Simulation summary

- inverse trirutile Cr2WO6 (P42/mnm): r2SCAN+U surface oxygen vacancy formation energy 2.43 eV
- TaCoSi (Pnma): r2SCAN+rVV10 B$_0$ 258 GPa